DFT results

- Ba8Sn3GeP8 (space group P1): DFT (PBEsol) (remark: doubtful) hole effective mass (harmonic mean over directions) 0.538 m0
- Zr2Co2Li (space group Immm), -1% uniaxial strain along [010]: PET-OMat-S (machine-learned potential) strain energy 0.492 meV/atom, uniaxial tensile stress (negative in compression) -1.029 GPa
- Co2IrAl4 (space group R-3m), on the lattice of Co2NiAl4: DFT (PBEsol) density of states within about 0.2 eV of the Fermi energy 0.556 states/eV per atom, shear modulus (VRH average) 108.0 GPa, Young's modulus (Voigt–Reuss–Hill average) 275.6 GPa, elastic tensor component C11 374.9 GPa, elastic tensor component C12 141.3 GPa, elastic tensor component C13 117.6 GPa
- Ga3Al2P4Sb (space group Imm2): GFN1-xTB (tight binding) minimum optical phonon frequency ω_min at the Γ point (imaginary modes negative) 24.99 cm^-1
- SnSc2Se2Te2 (space group Imm2): r2SCAN meta-GGA electron effective mass 0.52 m0
- Cs3SbO4 (space group Imm2): HSE06+BSE EB of the lowest-lying direct exciton 1.655 eV, E_opt (first bright exciton) 3.353 eV, BSE refractive index at 589 nm 1.813
- Fe5Ge (space group P-3m1), (11-20) in-plane biaxial strain of +0.5%: PET-OMat-S (machine-learned potential) strain energy 0.511 meV/atom, mean in-plane stress σ∥ (positive = tensile) 1.383 GPa
- Mg2CdZnO4 (space group Pm): MACE-MPA-0+D3(BJ) (machine-learned potential) bulk modulus B0 112 GPa
- LaAuO2 (space group Pnnm): HLE17 hole effective mass (harmonic mean over directions) 1.275 m0
- Ca2MnBiO6 (space group C2/m), -1.6% uniaxial deformation along [010]: DFT (PBEsol) density of states within about 0.2 eV of the Fermi energy 0.308 states/eV per atom, spin polarization near the Fermi level 29.99 %, largest local magnetic moment (spin contribution) 2.602 μ_B, strain energy 1.878 meV/atom, uniaxial tensile stress (negative in compression) -2.820 GPa
- TiW3Co8 (space group P-4m2): DFT (PBEsol) (remark: without LO-TO splitting) highest Γ-point phonon frequency 417 cm^-1
- Cs2SrSnGeS4 (space group Cm): r2SCAN meta-GGA S-site bond distance averaged over the first neighbor shell 2.601 Å
- CaPdNi (space group Imma): DFT (PBEsol) cell volume per atom 16.5 Å^3/atom
- HfFeH (space group Pmma): rVV10 density of states within about 0.2 eV of the Fermi energy 0.356 states/eV per atom, spin polarization near the Fermi level 66.67 %, largest local magnetic moment (spin contribution) 1.069 μ_B, magnetocrystalline anisotropy K per atom (K > 0 for an easy axis) -0.004 meV/atom, E_MCA/V (easy axis positive) -0.058 MJ/m³, atomic orbital magnetic moment (most magnetic element) 0.039 μ_B
- In2Ga3P4Sb (space group R3m): MS-PBEl (remark: doubtful: the cell isn't fully relaxed) formation enthalpy -0.22 eV atom⁻¹
- PdNi2Ge4 (space group R-3m): r2SCAN meta-GGA density of states within about 0.2 eV of the Fermi energy 0.316 states/eV per atom